Relaxed structures from a DFT study of the reaction N (adatom) + P (top layer) → N (top layer) + P (adatom) (incorporation of an adatom) on clean InP(110)

They can include metastable forms and reference structures, such as a clean host or a free molecule. Learned potentials proposed many of the starting structures, and made any amorphous part.

A slab (H12In30NP30, net moment 1 μB), relaxed in r2SCAN+rVV10 with the first 24 atoms held:
73
Lattice="12.4857 0 0 0 11.7716 0 0 0 22.5" pbc="T T F"
H 0 1.01 6
H 4.162 1.01 6
H 8.324 1.01 6
H 0 6.896 6
H 4.162 6.896 6
H 8.324 6.896 6
H 2.081 3.589 6.261
H 6.243 3.589 6.261
H 10.405 3.589 6.261
H 2.081 9.475 6.261
H 6.243 9.475 6.261
H 10.405 9.475 6.261
In 0 0 7.429
In 4.162 0 7.429
In 8.324 0 7.429
P 2.081 4.414 7.429
P 6.243 4.414 7.429
P 10.405 4.414 7.429
In 0 5.886 7.429
In 4.162 5.886 7.429
In 8.324 5.886 7.429
P 2.081 10.3 7.429
P 6.243 10.3 7.429
P 10.405 10.3 7.429
P 0.006 1.383 9.542
P 4.153 1.385 9.538
P 8.33 1.401 9.522
In 2.079 2.872 9.489
In 6.238 2.856 9.473
In 10.416 2.865 9.478
P 0 7.27 9.54
P 4.155 7.28 9.524
P 8.326 7.283 9.527
In 6.237 8.745 9.468
In 2.074 8.758 9.49
In 10.412 8.754 9.48
P 2.087 4.299 11.613
P 6.25 4.304 11.581
P 10.409 4.3 11.597
In 0.011 5.78 11.59
In 4.163 5.771 11.551
In 8.332 5.786 11.562
P 2.069 10.157 11.636
P 6.236 10.219 11.551
P 10.411 10.202 11.587
In 0.018 11.687 11.61
In 4.129 11.677 11.595
In 8.326 11.673 11.553
P 8.293 1.363 13.645
P 4.194 7.306 13.59
P 8.316 7.279 13.646
P 0.024 1.426 13.688
P 4.128 1.408 13.674
In 10.375 2.82 13.718
In 6.222 2.854 13.711
P 12.46 7.262 13.687
In 6.256 8.796 13.682
In 10.399 8.767 13.733
In 2.078 8.721 13.822
In 2.09 2.975 13.864
In 8.274 5.366 15.267
In 4.156 11.273 15.316
In 8.316 11.257 15.32
In 12.48 11.283 15.318
In 12.166 5.421 15.368
In 4.523 5.711 15.478
P 6.232 10.005 15.944
P 10.232 4.031 15.987
P 6.273 4.066 15.98
P 2.074 10.049 16.005
P 10.402 10.027 15.967
P 1.82 4.332 16.147
N 2.753 5.582 16.53

A slab (H12In30NP30, net moment 1 μB), relaxed in r2SCAN+rVV10 with the first 24 atoms held:
73
Lattice="12.4857 0 0 0 11.7716 0 0 0 22.5" pbc="T T F"
H 0 1.01 6
H 4.162 1.01 6
H 8.324 1.01 6
H 0 6.896 6
H 4.162 6.896 6
H 8.324 6.896 6
H 2.081 3.589 6.261
H 6.243 3.589 6.261
H 10.405 3.589 6.261
H 2.081 9.475 6.261
H 6.243 9.475 6.261
H 10.405 9.475 6.261
In 0 0 7.429
In 4.162 0 7.429
In 8.324 0 7.429
P 2.081 4.414 7.429
P 6.243 4.414 7.429
P 10.405 4.414 7.429
In 0 5.886 7.429
In 4.162 5.886 7.429
In 8.324 5.886 7.429
P 2.081 10.3 7.429
P 6.243 10.3 7.429
P 10.405 10.3 7.429
P 0.001 1.383 9.537
P 4.164 1.384 9.54
P 8.327 1.392 9.531
In 2.083 2.855 9.459
In 6.244 2.861 9.477
In 10.409 2.865 9.484
P 4.162 7.275 9.536
P 8.32 7.276 9.534
P 12.484 7.281 9.527
In 10.401 8.748 9.473
In 2.083 8.753 9.485
In 6.237 8.753 9.48
P 2.084 4.323 11.541
P 6.255 4.303 11.589
P 10.408 4.294 11.609
In 4.179 5.779 11.584
In 8.336 5.787 11.582
In 12.478 5.787 11.572
P 2.082 10.181 11.612
P 6.239 10.201 11.59
P 10.389 10.188 11.584
In 4.152 11.684 11.603
In 8.319 11.687 11.585
In 12.476 11.657 11.581
In 2.061 2.844 13.624
P 0.004 7.283 13.631
P 4.164 1.413 13.703
P 8.313 1.398 13.673
P 12.473 1.371 13.663
P 4.179 7.246 13.668
P 8.33 7.266 13.673
In 6.243 8.746 13.722
In 10.41 8.754 13.731
In 6.241 2.903 13.75
In 10.408 2.869 13.774
In 2.104 8.731 13.767
N 1.607 4.188 15.178
In 8.336 5.379 15.341
In 0.004 11.25 15.321
In 4.163 11.257 15.328
In 8.324 11.264 15.316
In 12.312 5.539 15.424
In 4.349 5.687 15.672
P 6.279 4.119 16.003
P 10.373 4.104 16.029
P 2.086 10.017 15.985
P 6.245 10.009 15.958
P 10.403 10.016 15.966
P 2.059 4.963 16.562

A slab (H12In30NP30, net moment 1 μB), relaxed in r2SCAN+rVV10 with the first 24 atoms held:
73
Lattice="12.4857 0 0 0 11.7716 0 0 0 22.5" pbc="T T F"
H 0 1.01 6
H 4.162 1.01 6
H 8.324 1.01 6
H 0 6.896 6
H 4.162 6.896 6
H 8.324 6.896 6
H 2.081 3.589 6.261
H 6.243 3.589 6.261
H 10.405 3.589 6.261
H 2.081 9.475 6.261
H 6.243 9.475 6.261
H 10.405 9.475 6.261
In 0 0 7.429
In 4.162 0 7.429
In 8.324 0 7.429
P 2.081 4.414 7.429
P 6.243 4.414 7.429
P 10.405 4.414 7.429
In 0 5.886 7.429
In 4.162 5.886 7.429
In 8.324 5.886 7.429
P 2.081 10.3 7.429
P 6.243 10.3 7.429
P 10.405 10.3 7.429
P 4.16 1.383 9.537
P 8.321 1.392 9.531
P 12.483 1.384 9.54
In 2.079 2.855 9.459
In 6.238 2.865 9.484
In 10.403 2.862 9.477
P 0 7.275 9.536
P 4.164 7.281 9.527
P 8.328 7.276 9.534
In 6.246 8.748 9.473
In 2.079 8.753 9.485
In 10.41 8.753 9.48
P 2.078 4.323 11.541
P 6.239 4.294 11.609
P 10.393 4.303 11.589
In 4.169 5.786 11.572
In 8.312 5.787 11.582
In 12.468 5.779 11.584
P 2.08 10.181 11.612
P 6.258 10.188 11.584
P 10.409 10.201 11.591
In 0.009 11.684 11.603
In 4.171 11.657 11.581
In 8.328 11.687 11.585
In 2.101 2.844 13.624
P 4.158 7.283 13.631
P 4.175 1.371 13.663
P 8.335 1.398 13.673
P 12.483 1.413 13.703
P 12.468 7.247 13.668
P 8.317 7.266 13.673
In 10.404 8.746 13.722
In 6.238 8.754 13.731
In 6.239 2.869 13.774
In 10.406 2.902 13.75
In 2.058 8.731 13.766
N 2.556 4.188 15.178
In 8.311 5.379 15.341
In 4.158 11.25 15.321
In 8.323 11.264 15.316
In 12.484 11.257 15.328
In 4.336 5.54 15.424
In 12.298 5.688 15.672
P 6.274 4.105 16.029
P 10.368 4.119 16.003
P 2.075 10.017 15.985
P 6.245 10.016 15.966
P 10.402 10.01 15.959
P 2.103 4.963 16.561

A slab (H12In30NP30, net moment 1 μB), relaxed in r2SCAN+rVV10 with the first 24 atoms held:
73
Lattice="12.4857 0 0 0 11.7716 0 0 0 22.5" pbc="T T F"
H 0 1.01 6
H 4.162 1.01 6
H 8.324 1.01 6
H 0 6.896 6
H 4.162 6.896 6
H 8.324 6.896 6
H 2.081 3.589 6.261
H 6.243 3.589 6.261
H 10.405 3.589 6.261
H 2.081 9.475 6.261
H 6.243 9.475 6.261
H 10.405 9.475 6.261
In 0 0 7.429
In 4.162 0 7.429
In 8.324 0 7.429
P 2.081 4.414 7.429
P 6.243 4.414 7.429
P 10.405 4.414 7.429
In 0 5.886 7.429
In 4.162 5.886 7.429
In 8.324 5.886 7.429
P 2.081 10.3 7.429
P 6.243 10.3 7.429
P 10.405 10.3 7.429
P 4.17 1.388 9.53
P 8.328 1.378 9.544
P 12.477 1.382 9.542
In 2.081 2.848 9.455
In 6.251 2.864 9.484
In 10.402 2.863 9.478
P 4.165 7.29 9.522
P 8.324 7.274 9.545
P 12.477 7.287 9.519
In 2.073 8.75 9.47
In 6.249 8.759 9.484
In 10.401 8.765 9.499
P 2.092 4.305 11.533
P 6.237 4.298 11.606
P 10.416 4.329 11.577
In 0.026 5.793 11.554
In 4.161 5.8 11.559
In 8.317 5.786 11.599
P 2.068 10.209 11.567
P 6.244 10.189 11.607
In 4.157 11.67 11.574
In 8.336 11.665 11.602
In 12.464 11.681 11.606
P 10.403 10.15 11.66
P 0.012 1.419 13.704
P 4.122 1.372 13.669
P 8.346 1.419 13.669
In 6.211 2.812 13.732
In 2.079 2.908 13.703
In 10.436 2.919 13.725
P 0.038 7.212 13.654
P 8.307 7.229 13.724
P 4.148 7.283 13.651
In 2.061 8.755 13.687
In 6.244 8.742 13.757
In 10.437 8.671 13.832
In 4.011 5.28 15.178
N 2.174 4.327 15.275
In 4.155 11.244 15.321
In 8.336 11.285 15.315
In 12.484 11.261 15.33
In 8.002 5.339 15.361
In 0.508 5.504 15.518
P 2.073 9.993 15.943
P 5.99 4.034 16.002
P 10.01 3.973 16.044
P 6.255 10.039 15.97
P 10.403 10.035 16
P 11.057 5.554 17.048

A slab (H12In30NP30, net moment 1 μB), relaxed in r2SCAN+rVV10 with the first 24 atoms held:
73
Lattice="12.4857 0 0 0 11.7716 0 0 0 22.5" pbc="T T F"
H 0 1.01 6
H 4.162 1.01 6
H 8.324 1.01 6
H 0 6.896 6
H 4.162 6.896 6
H 8.324 6.896 6
H 2.081 3.589 6.261
H 6.243 3.589 6.261
H 10.405 3.589 6.261
H 2.081 9.475 6.261
H 6.243 9.475 6.261
H 10.405 9.475 6.261
In 0 0 7.429
In 4.162 0 7.429
In 8.324 0 7.429
P 2.081 4.414 7.429
P 6.243 4.414 7.429
P 10.405 4.414 7.429
In 0 5.886 7.429
In 4.162 5.886 7.429
In 8.324 5.886 7.429
P 2.081 10.3 7.429
P 6.243 10.3 7.429
P 10.405 10.3 7.429
P 4.17 1.382 9.542
P 8.319 1.378 9.544
P 12.477 1.388 9.529
In 2.08 2.848 9.455
In 6.245 2.863 9.478
In 10.396 2.864 9.484
P 4.17 7.287 9.519
P 8.324 7.274 9.545
P 12.482 7.29 9.522
In 2.089 8.75 9.47
In 6.247 8.765 9.499
In 10.398 8.759 9.484
P 2.07 4.305 11.533
P 6.231 4.329 11.577
P 10.41 4.298 11.606
In 0 5.8 11.559
In 4.136 5.792 11.554
In 8.33 5.786 11.599
P 2.093 10.209 11.567
P 10.404 10.189 11.607
In 0.005 11.67 11.574
In 4.183 11.681 11.606
In 8.311 11.665 11.602
P 6.244 10.15 11.66
P 0.04 1.372 13.669
P 4.15 1.419 13.704
P 8.302 1.419 13.669
In 10.437 2.812 13.732
In 2.083 2.908 13.703
In 6.212 2.919 13.725
P 4.123 7.212 13.654
P 8.341 7.229 13.724
P 0.013 7.284 13.651
In 2.1 8.755 13.687
In 6.21 8.67 13.832
In 10.404 8.742 13.756
In 0.15 5.28 15.178
N 1.987 4.328 15.274
In 0.007 11.244 15.321
In 4.163 11.261 15.33
In 8.311 11.285 15.315
In 8.645 5.339 15.361
In 3.654 5.503 15.517
P 2.089 9.993 15.943
P 6.636 3.973 16.045
P 10.656 4.034 16.002
P 6.244 10.036 16.001
P 10.393 10.039 15.97
P 5.59 5.554 17.049

A slab (H12In30NP30, net moment 1 μB), relaxed in r2SCAN+rVV10 with the first 24 atoms held:
73
Lattice="12.4857 0 0 0 11.7716 0 0 0 22.5" pbc="T T F"
H 0 1.01 6
H 4.162 1.01 6
H 8.324 1.01 6
H 0 6.896 6
H 4.162 6.896 6
H 8.324 6.896 6
H 2.081 3.589 6.261
H 6.243 3.589 6.261
H 10.405 3.589 6.261
H 2.081 9.475 6.261
H 6.243 9.475 6.261
H 10.405 9.475 6.261
In 0 0 7.429
In 4.162 0 7.429
In 8.324 0 7.429
P 2.081 4.414 7.429
P 6.243 4.414 7.429
P 10.405 4.414 7.429
In 0 5.886 7.429
In 4.162 5.886 7.429
In 8.324 5.886 7.429
P 2.081 10.3 7.429
P 6.243 10.3 7.429
P 10.405 10.3 7.429
P 4.157 1.389 9.528
P 8.33 1.381 9.544
P 12.476 1.378 9.543
In 2.071 2.856 9.459
In 6.243 2.855 9.475
In 10.404 2.865 9.484
P 4.164 7.291 9.522
P 8.331 7.278 9.532
P 12.484 7.281 9.532
In 2.075 8.756 9.478
In 6.254 8.752 9.475
In 10.408 8.766 9.5
P 2.079 4.293 11.551
P 6.222 4.304 11.581
P 10.403 4.327 11.589
In 0.013 5.799 11.582
In 4.14 5.799 11.557
In 8.303 5.775 11.569
P 2.073 10.202 11.589
P 6.255 10.204 11.579
In 4.162 11.667 11.568
In 8.357 11.667 11.599
In 12.473 11.687 11.616
P 10.42 10.147 11.663
P 0.001 1.439 13.698
P 4.2 1.355 13.669
P 8.346 1.408 13.683
In 2.145 2.835 13.7
In 6.259 2.864 13.718
P 0.029 7.229 13.71
P 8.284 7.227 13.656
P 4.155 7.28 13.65
In 2.072 8.754 13.724
In 6.242 8.752 13.706
In 10.391 2.937 13.758
In 10.391 8.668 13.838
In 0.452 5.238 15.217
In 4.089 5.268 15.175
N 2.275 4.286 15.257
In 4.169 11.233 15.327
In 8.332 11.264 15.324
In 12.481 11.282 15.319
In 7.984 5.688 15.654
P 6.117 4.061 15.984
P 2.071 10.02 15.96
P 6.26 9.997 15.953
P 10.41 10.037 16.004
P 10.913 4.019 16.069
P 10.085 5.786 16.979
